According to rev-vdW-DF2, Mg3PdAl (Pmmn) (remark: doubtful: it includes the strain energy of another functional's geometry) has a ΔEf of -0.30 eV atom⁻¹.
According to r²SCAN, the (110) surface of W4Mo3 (C2/m) (13.0 Å film) has a specific surface energy of 3.64 J/m2.